Computed values

C22H18Cl4O4 [C2/m] by r2SCAN+rVV10 → hole effective mass along [010] 0.38 mₑ, hole mass along the a-axis 3.5 mₑ
BaCdSbI [R-3m] by r2SCAN+rVV10 → effective mass of holes in the a–b plane 0.54 mₑ, hole effective mass along the c axis 44 mₑ
Hg2PdPuO6 [C2/m] by r2SCAN → hole effective mass along [010] 1.6 mₑ, m* of holes at 6° from the c-axis 3.1 mₑ, hole effective mass at 6° from the normal to the bc plane 18 mₑ
C12H16CoN6O2S2 [P-1] by r2SCAN+rVV10 → effective hole mass along a direction 6° from the a axis 8.4 mₑ, hole effective mass mh* at 8° from the b* axis 43 mₑ